DFT results

rMS-RPBEl gives MnRu3Ga4 (space group P4/mmm) a net magnetization of 0.35 Bohr magnetons per atom. r2SCAN predicts that Mo3Co3Pt (space group R3m) (at 8 GPa) has a net magnetization of 0.66 Bohr magnetons per atom. LDA gives C10H14FeN4O12 (space group P-1) (at 4 GPa) a net magnetization of 0.10 Bohr magnetons per atom. BEEF-vdW predicts that CsMnVF6 (space group P312) has a net magnetization of 0.78 Bohr magnetons per atom. r2SCAN predicts that MnNi2Zn (space group R-3m) (at the lattice parameters of MnIr2Zn) has a net magnetization of 0.04 Bohr magnetons per atom. PBEsol predicts that FeCo2Ga (space group Fm-3m) ((001) in-plane biaxial strain of +1.6%, no out-of-plane cell relaxation) has a net magnetization of 1.25 Bohr magnetons per atom. In experiments on unstrained FeCo2Ga (Fm-3m), the saturation moment per atom is 1.29 μB. r²SCAN+D3(BJ) gives HfVTi3S10 (space group P3m1) a net magnetization of 0.07 Bohr magnetons per atom. BLYP gives V5Ru4Pt (space group P4/mmm) (at the lattice parameters of V5Ru4Co) a net magnetization of 0.32 Bohr magnetons per atom. r2SCAN predicts that AgKMnTe2 (space group I-4m2) has a net magnetization of 0.00 Bohr magnetons per atom. r2SCAN gives ErIrSi3 (space group I4mm) (uniaxial [001] strain of -0.8%) a net magnetization of 0.52 Bohr magnetons per atom. PBEsol predicts that Hf2FeCoNi2GaAl (space group Pmm2) has a net magnetization of 0.06 Bohr magnetons per atom. r2SCAN gives Fe2CoPt3 (space group Cmmm) (at 20 GPa) a net magnetization of 1.54 Bohr magnetons per atom. HISS predicts that LaMoO4 (space group I41/amd) has a net magnetization of 0.17 Bohr magnetons per atom. PBEsol+SOC predicts that CoNiInSb (space group Pmma) has a net magnetization of 0.16 Bohr magnetons per atom. LDA predicts that Mn2Fe3Ge (space group P63/mmc) has a net magnetization of 1.87 Bohr magnetons per atom. PBEsol predicts that TiNbMo2O6 (space group R3) (at 5 GPa) has a net magnetization of 0.03 Bohr magnetons per atom. HSE06 predicts that PtV2Ge4 (space group R-3m) has a net magnetization of 0.66 Bohr magnetons per atom. AM05 gives FePd2Ni5 (space group I4/mmm) a net magnetization of 0.82 Bohr magnetons per atom. LDA predicts that VCo (space group Pm-3m) (uniaxial [111] strain of +3%) has a net magnetization of 0.84 Bohr magnetons per atom. r2SCAN gives In2MnZr2S6 (space group C2/m) a net magnetization of 0.45 Bohr magnetons per atom. r²SCAN-L gives C4H12Br2CuN20 (space group P4nc) a net magnetization of 0.03 Bohr magnetons per atom. r2SCAN gives CoNiAg (space group P3m1) a net magnetization of 0.83 Bohr magnetons per atom. r2SCAN gives high-temperature V3O5 (space group C2/c) a net magnetization of 0.62 Bohr magnetons per atom. HSE06 gives BaTaCoO6 (space group P312) (at the lattice parameters of BaTaRhO6) a net magnetization of 0.22 Bohr magnetons per atom. optPBE-vdW predicts that Zr2VS4Se2 (space group P3m1) (at 6 GPa) has a net magnetization of 0.08 Bohr magnetons per atom. HSE06 gives BaYMn4P4 (space group P4/mmm) a net magnetization of 1.72 Bohr magnetons per atom. r2SCAN gives MgZrIrCo (space group P4/nmm) a net magnetization of 0.14 Bohr magnetons per atom. TM predicts that Fe3CoPt2 (space group P2/m) ((010) biaxial strain, ε = -2.4%) has a net magnetization of 1.83 Bohr magnetons per atom. r2SCAN gives Sc2MnCuGe4 (space group Amm2) a net magnetization of 0.28 Bohr magnetons per atom. PBEsol+SOC gives Pu2Pd2In (space group P4/mbm) (remark: not the ground state) a net magnetization of 1.94 Bohr magnetons per atom. PBEsol gives Cr3FeCo4 (space group I4/mmm) ((001) in-plane biaxial strain of +3%, no out-of-plane cell relaxation) (remark: doubtful) a net magnetization of 0.00 Bohr magnetons per atom. LDA gives Ti3Ru (space group Fm-3m) a net magnetization of 0.00 Bohr magnetons per atom.